transition-state theory on optB88-vdW//r²SCAN+rVV10 (no better than guessing on published processes) predicts that the initial uptake of bis(ethylcyclopentadienyl)ruthenium after the inhibitor thiophene (100 Pa; a full layer wherever it stays) on bare TiN(100) versus amorphous Si3N4 with 4.3 NH2 and 4.3 NH per nm² (precursor at 10 Pa) (remark: r2SCAN+rVV10 missed its lab check on sticking probabilities; first steps on ideal surfaces, not a film's selectivity; one patch of a glass that a learned potential made; the limits are for a further step that takes 1 s or no time; the slab has a lower form; this approach missed its lab check on selectivity) has a lower limit of log10 of the uptake rate on TiN(100) over that on Si3N4 at 150 °C of 14.2, a lower limit of log10 of the uptake rate on TiN(100) over that on Si3N4 at 250 °C of 11.6, a lower limit of log10 of the uptake rate on TiN(100) over that on Si3N4 at 350 °C of 9.8, an upper limit of the base-10 logarithm of the uptake rate on TiN(100) relative to Si3N4 at 150 °C of 17.1, an upper limit of the base-10 logarithm of the uptake rate on TiN(100) relative to Si3N4 at 250 °C of 13.9 and an upper limit of the base-10 logarithm of the uptake rate on TiN(100) relative to Si3N4 at 350 °C of 11.8.